1. Cu1 V1 [#123]: LDA (VWN) electronic density of states near the Fermi level (within about 0.2 eV) 1.228 states/eV per atom, mean carrier speed at the Fermi energy 3.775 10⁵ m/s